Computed values

According to r²SCAN with HSE06 band edges, C_N in ZnBeGe2N4 (space group I-4) (remark: further charges may be stable) has a no. of unpaired e⁻ (charge 0) of 1 and a no. of unpaired e⁻ (charge -1) of 0.00.
At the r²SCAN with HSE06 band edges level, Be vacancy in Be5Te3Se2 (space group I-4m2) (site 2a at 0 0 0) (remark: further charges may be stable) shows a no. of unpaired e⁻ (charge -1) of 1 and a no. of unpaired e⁻ (charge -2) of 0.00.